{"formula": "IOCl", "sg": "P21/c", "xc": "r²SCAN+rVV10", "nearest neighbours (I–O) [Å]": 1.91, "nearest neighbours (I–Cl) [Å]": 2.51}
{"formula": "BiNbO6Ra2", "sg": "R-3, no. 148", "xc": "r²SCAN shifted to the HSE06 gap + SOC", "refractive index at long wavelengths": 2.30, "electronic permittivity": 5.28, "refractive index at 589 nm": 2.41, "birefringence at long wavelengths": 0.003, "birefringence at 589 nm": 0.002, "Abbe number": 13}
{"formula": "Br6Li2MgMn", "sg": "R3, no. 146", "xc": "r²SCAN+U shifted to the HSE06 gap", "onset of direct absorption at 1 per μm [eV]": 4.93, "theoretical onset above band gap [eV]": 0.11, "onset of direct absorption at 10 per μm [eV]": 5.34, "direct absorption at 589 nm [per μm]": 0.00, "efficiency of an ideal solar cell 0.5 μm thick by direct absorption [%]": 0.0}
{"formula": "Ga4LaPd6", "sg": "P-6m2, no. 187", "xc": "r2SCAN", "mean Bader charge (La) [e]": 1.61, "mean Bader charge (Pd) [e]": -0.52, "mean Bader charge (Ga) [e]": 0.38}